Calculated properties

a mean-field microkinetic model on r2SCAN+rVV10//rev-vdW-DF2 (worse than guessing on published processes) predicts that Ir growth on Ir(211) by thermal ALD with alternating pulses of Ir(acac)3 and O3 (doses: 10 Pa for 2 s then 100 Pa for 10 s, with 5 s purges, acac: acetylacetonate) (remark: this model missed its lab check; every site acts as a step edge in the model; the model has no sink for the precursor's carbon, so any that stays limits growth; crowding rests on a rough rule; saturation is unsure, as dense layers rebuild the surface; self-limited growth) has a net Ir growth per cycle (200 °C) of 0.94 atoms/nm², a net Ir growth per cycle (300 °C) of 1.4 atoms/nm² and a net Ir growth per cycle (400 °C) of 1.8 atoms/nm².